Calculated properties

When substitutional Mn on the Ni site at the Σ5(210)[001] symmetric tilt grain boundary of CsCl-type NiAl (solute coverage of 2.73 nm⁻²) is calculated with r²SCAN, the minimum Mn-Ni distance is 2.43 Å, the minimum Mn-Al distance is 2.54 Å, the dilation normal to the GB plane relative to the clean GB is 0.13 Å and the m_Mn, magnetic moment of the Mn solute is 3.49 μB.